When the elementary step CHC(O)CHCC* + * → CCCHC(C)O* + H* on Rh(100) is calculated with rev-vdW-DF2, the breaking C-H bond distance at the TS is 1.45 Å, the transition-state imaginary-mode wavenumber with immobile slab atoms, sign dropped is 536 cm⁻¹, the net atomic Bader charges summed over the adsorbate in the transition state is -0.90 e and the zero-point energy correction to the forward activation energy is -0.17 eV.

When the reaction Ru(C2H5)Cp(CO)2* → Ru(cyclo[CCHCHCHCH])(C2H5)(CO)2* + H* on Ru(10-15) precovered with 1.8 (Cp) per nm² (surface cell area 1.69 nm²) is calculated with rev-vdW-DF2, the breaking C-H bond distance at the TS is 1.39 Å, the transition-state imaginary-mode wavenumber with immobile slab atoms, sign dropped is 582 cm⁻¹, the net atomic Bader charges summed over the adsorbate in the transition state is -1.35 e and the zero-point energy correction to the forward activation energy is -0.17 eV.